Computed values

Ir-site Mo at the [1-10] symmetric tilt Σ3 (111) grain boundary in CsCl-type IrAl, solute at its minimum-energy site, area per solute 0.62 nm²
functional: DFT-r2SCAN
shortest Mo-Al distance from the solute: 2.65 Å
shortest Mo-Ir distance from the solute: 2.85 Å
Bader charge of the Mo solute: -0.28 e
Hirshfeld magnetic moment of the Mo solute: 1.54 μB
Voronoi volume of the Mo solute: 14.5 Å³